DFT results

amorphous GeSe2, one He atom
functional: rev-vdW-DF2 on r²SCAN+rVV10 geometries
remark: not checked against measurements; a learned potential made the glass
E(host + gas) − E(host) − E(free gas) at the most stable site (median of 5 cells): -0.03 eV

a-Na2Si2O5, one H2 molecule
functional: PBE0-D3(BJ) on r²SCAN+rVV10 geometries
remark: not checked against measurements; a learned potential made the glass
E(host + gas) − E(host) − E(free gas) at the most stable site (median of 5 cells): -0.19 eV

a-Al2O3, one triplet O2 molecule
functional: r²SCAN on r²SCAN+rVV10 geometries
remark: not checked against measurements; a learned potential made the glass; the search can miss sites where the gas takes an electron or reacts
E(host + gas) − E(host) − E(free gas) at the most stable site (median of 5 cells): 0.75 eV

a-MgSiO3, one Kr atom
functional: PBE0-D3(BJ) on r²SCAN+rVV10 geometries
remark: not checked against measurements; a learned potential made the glass; in some cells counted from a lower form of the glass
E(host + gas) − E(host) − E(free gas) at the most stable site (median of 5 cells): 0.61 eV

a-GeO2, one triplet O2 molecule
functional: r²SCAN on r²SCAN+rVV10 geometries
remark: not checked against measurements; a learned potential made the glass; the search can miss sites where the gas takes an electron or reacts
E(host + gas) − E(host) − E(free gas) at the most stable site (median of 5 cells): -0.08 eV

amorphous Sc2O3, one N2 molecule
functional: r²SCAN+rVV10
remark: not checked against measurements; a learned potential made the glass; for the intact gas, which may also react with the glass
E(host + gas) − E(host) − E(free gas) at the most stable site (median of 5 cells): 1.80 eV
solution energy E_sol including ZPE at the lowest-energy site (vs. the free gas, negative = bound, median of 5 cells): 1.88 eV

amorphous Si52N56H16 (a model of Si-rich SiN:H at 13 at.% H concentration), one triplet O2 molecule
functional: r²SCAN on r²SCAN+rVV10 geometries
remark: not checked against measurements; the glass is a bond-switching model; the search can miss sites where the gas takes an electron or reacts
E(host + gas) − E(host) − E(free gas) at the most stable site (median of 5 cells): 0.11 eV

a-Y2O3, one triplet O2 molecule
functional: r²SCAN on r²SCAN+rVV10 geometries
remark: not checked against measurements; a learned potential made the glass; the search can miss sites where the gas takes an electron or reacts; in some cells counted from a lower form of the glass, or the gas is partly an ion, which semilocal DFT favours, or some of the gas's spin passes to the glass, or another electronic state may be lower
E(host + gas) − E(host) − E(free gas) at the most stable site (median of 5 cells): 0.42 eV

a-GeSe, one H2O molecule
functional: r²SCAN+rVV10
remark: not checked against measurements; a learned potential made the glass
E(host + gas) − E(host) − E(free gas) at the most stable site (median of 5 cells): -0.54 eV
solution energy E_sol including ZPE at the lowest-energy site (vs. the free gas, negative = bound, median of 5 cells): -0.47 eV

a-LaAlO3, one Ne atom
functional: r²SCAN+rVV10
remark: not checked against measurements; a learned potential made the glass; in some cells a structure isn't fully relaxed, or a lower site may be missing
E(host + gas) − E(host) − E(free gas) at the most stable site (median of 5 cells): 0.26 eV
solution energy E_sol including ZPE at the lowest-energy site (vs. the free gas, negative = bound, median of 5 cells): 0.29 eV